[GGA-PBEsol] V3P (vanadium phosphide) (space group Pm-3n, #223): direction-averaged CLTE (PBEsol, full QHA, T = 300 K) = 7.6 10⁻⁶/K, fraction of the positive thermal expansion canceled by negative-Grüneisen modes at room temperature (PBEsol) = 0.0 %